Computed values

wurtzite Al0.67Sc0.33N with Ca on 8.33% of the cation sites and Si on 8.33% of the cation sites, stress-free, one quasi-random Al24Sc16Si4Ca4N48 cell, single domain | r²SCAN (remark: not checked against measurements) | elastic constant C11 273 GPa | elastic constant C12 139 GPa | elastic constant C13 123 GPa | elastic constant C33 198 GPa | elastic constant C44 91 GPa
polar orthorhombic (Pca21) HfO₂ with Sc on 12.5% of the cation sites and Ta on 12.5% of the cation sites, zero stress, one Hf₂₄Sc₄Ta₄O₆₄ special quasirandom structure (SQS) | r2SCAN+rVV10 (remark: not checked against measurements) | Hill bulk modulus 218 GPa | Hill shear modulus 118 GPa